Calculated properties

Task: estimate the rev-vdW-DF2 result for H₂/IrSi(011) (b < a < c setting, Si-terminated) with 15.3 Si/nm² preadsorbed (1.57 nm² cell) (remark: a stray imaginary mode, so a lower structure may lie near; the layer is metastable).
Answer: intra-adsorbate H–H bond length 0.75 Å

Q: What does rev-vdW-DF2 give for H₂ on Al/Ir-terminated IrAl(110) with 2.9 preadsorbed N(CH₃)₂ per nm² (1.02 nm² cell)?
A: The intra-adsorbate H–H bond length is 0.75 Å.